Calculated properties

Pt<sub>2</sub>CuAl in P4mm by HSE03 => calculated band gap 0.00 eV
Cr<sub>3</sub>Ge in Pm-3n, (001)-plane biaxial strain: -2% by DFT (PBEsol) => calculated band gap 0.00 eV [lab value: unstrained Cr3Ge (A15, Pm-3n): band gap 0 eV (a metal, no gap)]
Sr<sub>2</sub>AlO<sub>3</sub>H in I4mm by DFT (r2SCAN) => static dielectric constant 11.2
BeAg2I3Br in Cm by DFT (r2SCAN) => mean distance from I to its nearest neighbour 2.440 Å, mean distance from Br to its nearest neighbour 2.169 Å
KLiPtF6 in P312 by DFT (PBEsol) (remark: doubtful) => hole mass (harmonic mean over directions) 6.774 m_e
TaNb2VN4 in Pmm2 by hybrid DFT (HSE06) => formation energy -1.25 eV/atom
AlBN<sub>2</sub> in R3m, under uniaxial strain of +1.6% in the [0001] direction, other dimensions fixed by DFT (PBEsol) => calculated band gap 2.92 eV
Re<sub>3</sub>Si<sub>4</sub> in I4/mmm, under 16 GPa by HISS+SOC => density of states within about 0.2 eV of the Fermi level 0.270 states/eV per atom